Simulation summary

Q: What does r2SCAN+rVV10 give for the reaction RuO4 → RuO3* + O* at a full inhibitor layer of hexafluoroacetylacetone (enol) (bound by Hhfac → C5HO2F6* + ½ H2; 2.7 per nm²), less one molecule per cell, on bare copper(111) (in-plane cell area 1.48 nm²) (remark: an unconfirmed saddle; the inhibitors move aside, over an unknown barrier)?
A: The Bader charge of the reacting Cu atom at the transition state is 0.17 e, the Bader charge of the reacting Ru atom at the transition state is 1.53 e and the Bader charge of the reacting O atom at the transition state is -1.04 e.